DFT results

Q: What does HSEsol give for the (10-10) facet of Al<sub>3</sub>AsSb<sub>2</sub> (P6<sub>3</sub>mc) (thickness t = 11.0 Å)?
A: The theoretical direct gap E<sub>g</sub>,dir is 1.298 eV.

Task: estimate the HISS result for the (10-10) facet of MgPb<sub>2</sub>S<sub>2</sub>Se (P-3m1) (thickness t = 14.0 Å).
Answer: theoretical direct gap E<sub>g</sub>,dir 1.796 eV

Q: What does HSE06 give for the (110) surface of CdGeN2 (I-42d) (6.9 Å film)?
A: The theoretical direct gap E<sub>g</sub>,dir is 2.303 eV.

Task: estimate the HSE06 result for the (001) surface of MgHgO2 (C2/c) (8.0 Å film).
Answer: theoretical direct gap E<sub>g</sub>,dir 3.929 eV

Q: What does HSE06 give for the (100) surface of SrMoO4 (Cmcm) (11.4 Å film)?
A: The theoretical direct gap E<sub>g</sub>,dir is 5.694 eV.

Task: estimate the HISS result for the (11-20) facet of SSe<sub>2</sub>Sr<sub>3</sub> (P-3m1) (thickness t = 4.3 Å).
Answer: theoretical direct gap E<sub>g</sub>,dir 3.602 eV

Q: What does HSE06 give for the (100) facet of Ag<sub>2</sub>Br<sub>2</sub>Cl<sub>3</sub>Cs<sub>3</sub> (I4/mmm) (thickness t = 5.1 Å)?
A: The theoretical direct gap E<sub>g</sub>,dir is 4.169 eV.

Q: What does HSE06+D3 give for ordered Mg<sub>0.5</sub>Cd<sub>0.5</sub>I<sub>2</sub> (P2/m)?
A: The theoretical direct gap E<sub>g</sub>,dir is 3.172 eV.